Simulation summary

Cd2B9N9 [No. 2] / DFT-r2SCAN / smallest eigenvalue of the plasma frequency tensor: 0.00 eV / ratio of the second-largest to the largest principal plasma energy: 0.93 / solar absorptance of a flat surface: 61 % / luminous transmittance in daylight (10 nm film): 76 % / localized surface plasmon resonance quality factor −ε_1/ε_2 at 633 nm: 0.00 / spectral reflectance at 633 nm: 26 %